Calculated properties

When oxygen vacancy (V_O) in amorphous indium zinc oxide with In:Zn = 1:5 (electron chemical potential at the CBM, ½O2 as the reservoir) is calculated with HSE06 (relaxed in HSE06) (remark: a learned potential made the glass; not checked against measurements), the sample-to-sample σ of the lowest-site formation energy plus long-range migration barrier, q = +2 is 0.23 eV.